Calculated properties

monolayer MoSe2 capped with two WSe2 layers in an overall AbA BaB AcA registry (lowest layer first), site order bottom to top, uppercase = anion, coherently strained layers / rev-vdW-DF2 with spin-orbit coupling (remark: not checked against measurements) / valence band maximum relative to the vacuum above (at K) -5.083 eV / share of the valence band maximum on layer 1 from the bottom 0.00 % / share of the valence band maximum on layer 2 from the bottom 1 % / share of the valence band maximum on layer 3 from the bottom 99 % / conduction band minimum relative to the vacuum above (at 0.56 of the way from Γ to K) -4.181 eV / share of the conduction band minimum on layer 1 from the bottom 46 %
monolayer MoS2 capped with two WS2 layers in an overall AbA CaC AcA registry (lowest layer first), site order bottom to top, uppercase = anion, coherently strained layers / DFT-LDA (remark: not checked against measurements) / valence band maximum relative to the vacuum above -5.358 eV / conduction band minimum relative to the vacuum above -4.315 eV
a parallel bilayer of SnSe2 on HfSe2 in AbC AbC stacking, sites lettered from the bottom, anions in capitals, strained to a common lattice / r2SCAN+rVV10 (remark: not checked against measurements) / valence band maximum relative to the vacuum above (at Γ) -6.030 eV / share of the valence band maximum on layer 1 from the bottom 98 % / share of the valence band maximum on layer 2 from the bottom 2 % / conduction band minimum relative to the vacuum above (at M) -5.221 eV / share of the conduction band minimum on layer 1 from the bottom 25 % / share of the conduction band minimum on layer 2 from the bottom 75 %
In2S3 monolayer in the α-In2Se3 structural family, relaxed from a polar start, fourfold metal below and sixfold above / r2SCAN meta-GGA (remark: not checked against measurements; another form is lower than the polar one) / valence band maximum relative to the vacuum above -7.408 eV / conduction band minimum relative to the vacuum above -5.792 eV